Calculated properties

| Crystal | System | Theory | Remark | XPS chemical shift of Nb 3d5/2 vs. Nb bonded to 5 Cl in NbCl₅(g) [eV] |
|---|---|---|---|---|
| clean α-Al₂O₃(0001) surface | Nb atom (in Cl4Nb; bonded to 4 Cl, and to 3 O of the surface) of reacted NbCl5 (split into Cl4Nb (on Al and O) and Cl (on Al)), surface coverage 0.73 nm⁻² | HSE06 ΔSCF on r²SCAN+rVV10 geometries | not checked against measurements; other products may be lower; less sure, as electrons probably drifted into a level that the hole pulls down; less sure for a transition metal in a compound | -1.77 |